Compound  Space group  Method  Result
La2Rh4Sb3  Cmce  r²SCAN  formation energy per atom -0.9 eV per atom
LiBa2GaSe4  P21/m  r2SCAN+rVV10  Ga quadrupolar coupling constant CQ (absolute value) 5.22 MHz; highest Ga NQR frequency 2.76 MHz
Cs2NaScBi2  Ibam  r2SCAN+rVV10  electric field gradient Vzz at Bi 20.5 ×10²¹ V/m²; EFG asymmetry parameter η at the Bi site 0.15; Bi quadrupolar coupling constant CQ (absolute value) 209 MHz; highest Bi NQR frequency 34.8 MHz
La2Au3GaAl4  P-4m2  r²SCAN  gallium 4s occupation number per atom 1.1; EF-referenced center of mass of the occupied Ga 4s partial DOS -6.68 eV; gallium 4p occupation number per atom 2.3; EF-referenced center of mass of the occupied Ga 4p partial DOS -3.21 eV; aluminum 3p occupation number per atom 2.2; EF-referenced center of mass of the occupied Al 3p partial DOS -3.06 eV
Na2NpTiS4  P2/m  r²SCAN  net magnetic moment μ 0.0 μB per atom
Zr3Zn3N  Fd-3m  r²SCAN  N quadrupolar coupling constant CQ (absolute value) 0.276 MHz; highest N NQR frequency 0.207 MHz
Sr2Pt3AuZn4  P-4m2  r²SCAN  electric field gradient Vzz at Sr -0.91 ×10²¹ V/m²; EFG asymmetry parameter η at the Sr site 0.76; Sr quadrupolar coupling constant CQ (absolute value) 6.70 MHz; highest Sr NQR frequency 1.06 MHz
NiPtSn2  P-3m1  r²SCAN  Fermi-level DOS projected onto Ni 3d orbitals (per eV per Ni atom) 0.45; Fermi-level DOS projected onto Pt 5d orbitals (per eV per Pt atom) 0.22; Fermi-level DOS projected onto Sn 5s orbitals (per eV per Sn atom) 0.055; Fermi-level DOS projected onto Sn 5p orbitals (per eV per Sn atom) 0.37